First-principles data

1. In3AlAs4 (Amm2, no. 38), In-site Ga (site 1 of 2), 1 of 12 replaced: HSE06 (remark: doubtful: it includes the strain energy of another functional's geometry) ΔE_sub -0.14 eV
2. Au4Cu (I4/mmm, no. 139), (101) surface plane, 11.3 Å thick film: LDA work function Φ 5.29 eV
3. Al2BAs3 (I-4m2), (100) surface, 3.8 Å film: HSE06 electron affinity χ 3.61 eV
4. PtAg8 (I4/mmm, no. 139): PET-OMat-S (machine-learned potential) elastic constant C44 38.66 GPa, highest Γ-point phonon frequency of the simulation cell 148.0 1/cm, Poisson's ratio (Voigt–Reuss–Hill average) 0.371, longitudinal sound speed in the polycrystalline material 3.430 km/s, transverse acoustic velocity vT in polycrystalline form 1.554 km/s, Debye temperature (elastic) 201.0 K
5. YZr2Ga (Cmcm, no. 63): GGA-PBEsol N(E) within ~0.2 eV of EF 1.032 states/eV per atom, Hill shear modulus 31.17 GPa, polycrystalline Young's modulus (Hill) 82.74 GPa, Poisson's ratio (Voigt–Reuss–Hill average) 0.327, longitudinal sound speed in the polycrystalline material 4.410 km/s, transverse acoustic velocity vT in polycrystalline form 2.235 km/s
6. LiTl2TiCl6 (R-3, no. 148), (10-10) surface plane, 4.0 Å thick film: r2SCAN+rVV10 (remark: doubtful: it includes the strain energy of another functional's geometry) surface energy σ 0.24 J/m2
7. Hf5Ru4Zn (P4/mmm, no. 123): r2SCAN+SOC N(E) within ~0.4 eV of EF 0.276 states/eV per atom
8. RbAg2Cl3 (Immm), (010) surface, 8.2 Å film: GGA-PBEsol theoretical band gap Eg 2.13 eV
9. PtPd5As (P4/mmm, no. 123), As-site Al, 1 of 4 replaced: HSE06 ΔE_sub -0.79 eV
10. ZrCu2Ga (P63/mmc, no. 194), (10-10) surface plane, 7.2 Å thick film: LDA work function Φ 4.19 eV
11. RuRh2Ga3 (P-3m1, no. 164), (10-10) surface plane, 3.7 Å thick film: GGA-PBEsol N(E) within ~0.2 eV of EF 1.236 states/eV per atom
12. HfSnTe4 (Cmc21, no. 36), neutral vacancy on the Sn sublattice, 36-atom cell, chemical potentials of the pure elements: r2SCAN+D3(BJ) (remark: doubtful) ΔEf 1.74 eV
13. Sc5Te3 (P-31m): HSE03 N(E) within ~0.4 eV of EF 0.677 states/eV per atom
14. Ru5Ni2Pt (Cm): r²SCAN V/N 13.1 Å³ per atom
15. ScAg8Zn2 (C2/m, no. 12): PET-OMAD-S (machine-learned potential) lowest optical-branch frequency at the BZ center (negative for an imaginary mode) 74.64 1/cm
16. Zr4NbPd3 (P4/mmm, no. 123), (110) surface plane, 12.0 Å thick film: r²SCAN N(E) within ~0.2 eV of EF 1.101 states/eV per atom
17. MgCo4Ge6 (I-42m, no. 121), (001) surface plane, 8.6 Å thick film: GGA-PBEsol (remark: doubtful: the average over energy may be far from the value at the Fermi level itself, and can even change the other way) N(E) within ~0.2 eV of EF 0.380 states/eV per atom
18. LaPt4Zn2Al (R-3m, no. 166), (10-10) surface plane, 3.7 Å thick film: r²SCAN mean nearest-neighbor separation 2.547 Å, film thickness t from the outermost nuclear positions 2.919 Å, minimum distance between any two atoms 2.473 Å
19. RbGaP (C2/m, no. 12): HSE06 theoretical band gap Eg 1.03 eV
20. Fe4CoGa (P4/mmm, no. 123), (110) surface plane, 8.1 Å thick film: HSE06 (remark: doubtful: the cells may be in different spin or electronic states, so their differences needn't come from the stated change) magnetic moment per atom 2.29 μB/atom
21. rock-salt scandium monoselenide (Fm-3m, no. 225): HSE06 theoretical band gap Eg 0.00 eV
22. Na2CdSTe (P3m1): N12-SX theoretical Eg (direct) 2.236 eV
23. Mg4Ru2AlIn (C2/m, no. 12): r²SCAN E_form -0.16 eV atom⁻¹
24. La5YAg4 (P4/mmm), (110) surface, 10.6 Å film: r²SCAN work function Φ 2.81 eV
25. Ag2SnSe3 (Imm2): r²SCAN N(E) within ~0.2 eV of EF 0.064 states/eV per atom
26. Sc6AlN7 (C2/m), (100) surface, 9.8 Å film: HSEsol theoretical band gap Eg 1.70 eV
27. Na2SVO4F3 (P-1, no. 2), neutral H interstitial defect, 44-atom host supercell: GGA-PBEsol total magnetization of the cell 9 μB, largest single-site spin moment (m_max) 1.782 μB
28. CaAuInGa (C2/m, no. 12), (100) surface plane, 15.6 Å thick film: PET-OMat-S (machine-learned potential) surface energy σ 0.60 J/m2
29. Ca2Ga2O5 (Ima2, no. 46), O-site Se (6-fold site), 1 of 20 replaced: GGA-PBEsol ΔE_sub 4.87 eV
30. MnAl2Ge, thin (001)-oriented layer, film thickness ~8 Å, plane indexed on the ordered lattice: r²SCAN (remark: doubtful) work function Φ 3.43 eV
31. RbCuC2 (P42/mmc, no. 131), neutral vacancy on the Cu sublattice, 32-atom host supercell: r²SCAN mean radial shift ⟨Δr⟩ of the defect's first neighbours (negative if inward) -0.022 Å, largest displacement magnitude among host-lattice atoms 0.164 Å
32. Co2Pt2Ni5 (C2/m): GGA-PBEsol V/N 11.6 Å³ per atom